Simulation summary

Q: What does transition-state theory on r2SCAN+rVV10 give for the reaction CoCp2 → C10H9Co* + H* (by C-H scission; CoCp2 = bis(cyclopentadienyl)cobalt) at a full inhibitor layer of acetylacetone (enol) (bound by Hacac → C5H7O2* + ½ H2; 2.7 per nm²) on clean Co(0001) (lateral cell area 1.47 nm², under 10 Pa of gas) (remark: not checked against measurements; the inhibitors move aside, over an unknown barrier; with estimated vibrations)?
A: The Arrhenius activation energy for reaction from the adsorbed state (250 °C) is 2.77 eV, the log10 of the prefactor of the reaction from the adsorbed state in s⁻¹ at 250 °C is 11.2, the log10[k(250 °C)/s⁻¹] for the adsorbed precursor state reacting is -15.5 and the log10 of the reaction probability at 250 °C is -27.1.

Task: estimate the LAK result for Zr2PdSb3 [P-4m2] (cell and coordinates from the r²SCAN meta-GGA).
Answer: average Fermi velocity 6.03 ×10⁵ m/s